Calculated properties

The Y_Ta defect in Ta (space group Im-3m) was studied in r²SCAN, where its partial charge on yttrium from Bader analysis equals 1.18 e, its Y site moment, m(Y) equals 0 Bohr magnetons, its relaxation volume equals 8.7 Å3 and its minimum Y-Ta distance equals 2.98 angstrom.
an extra Y atom in organosilicate glass (SiCOH), CH2 bridge fraction 25% (charge state 0, averaged over the lowest-energy site in each cell) was studied in r²SCAN (remark: the glass is a bond-switching model), where its atoms-in-molecules (AIM) charge on Y equals 1.87 e and its M_tot equals 1 Bohr magnetons.
Within r²SCAN, O_i-Al_Y in cubic Y2O3 (space group Ia-3) (charge 0, on the Y site with 6 O at 2.25 to 2.33 Å, atom: Y with 7 O at 2.23 to 2.46 Å, 2.5 Å from the defect) is found to have a net Bader charge on Y in the ground state of 2.20 e and a change in Y Bader charge relative to the perfect crystal of 0.00 e.